DFT results

Compound & Symmetry & Functional & E$_{CNL}$ − E$_V$ [eV] \\
\hline
Ba3Sn2P4 & P21/c & an estimate of the branch point (r²SCAN+rVV10) & 0.47 \\
orthorhombic SrGeSe$_2$ & No. 26 & an estimate of the branch point (r²SCAN+rVV10) & 0.73 \\
orthorhombic BaCdS$_2$ & No. 62 & an estimate of the branch point (r²SCAN+rVV10) & 1.35 \\
InAl2N3 & Cmc21 & an estimate of the branch point (r²SCAN) & 2.36 \\
rhombohedral ZnGaPS & No. 160 & an estimate of the branch point (r²SCAN+rVV10) & 0.76 \\
wurtzite-derived Zn$_2$PN$_3$ & - & an estimate of the branch point (r²SCAN) & 1.84 \\
TlIn2GaSe4 & I222 & an estimate of the branch point (r²SCAN) & 0.30 \\
InAl3Sb4 & P-43m & an estimate of the branch point (r²SCAN+rVV10) & 0.31 \\
MgB2O4 & C2/c & an estimate of the branch point (r²SCAN) & 4.34 \\
monoclinic Ga$_4$SiO$_8$ & No. 12 & an estimate of the branch point (r²SCAN) & 3.02 \\
GaPO4 & C2221 & an estimate of the branch point (r²SCAN) & 3.90 \\
zinc-blende GaAs & F-43m & an estimate of the branch point (r²SCAN+rVV10) & 0.25 \\
monoclinic BaSnS$_3$ & No. 14 & an estimate of the branch point (r²SCAN+rVV10) & 1.60 \\
monoclinic GaGeO$_3$ & No. 14 & an estimate of the branch point (r²SCAN) & 1.44 \\
α-Ga$_4$GeO$_8$ & No. 12 & an estimate of the branch point (r²SCAN) & 3.05 \\
rhombohedral Sr$_3$Ga$_2$O$_6$ & No. 146 & an estimate of the branch point (r²SCAN) & 2.68 \\